compound, symmetry, functional, remark, energy relative to the P3m1 order with 7% unlike pairs [meV/atom]
W2SeTe3, P-3m1, vdW-DF-cx, doubtful: it includes the strain energy of another functional's geometry, 1.306